DFT results

| Formula | Space group | Functional | Surface energy σ [J/m2] |
|---|---|---|---|
| Cd3As2O8(100) | P21/c | r²SCAN+rVV10 | 0.80 |